First-principles data

Within DFT-r2SCAN, Zr₂PdAl₃ (space group R-3m) (ε_[1-100] = -1.5%, uniaxial) (remark: without LO-TO splitting) is found to have a top zone-centre optical mode of 466 cm^-1.

BaCaBiTaO₆ (space group R3) was studied in r²SCAN+D3(BJ) (remark: without LO-TO splitting), where its top zone-centre optical mode equals 771 cm^-1.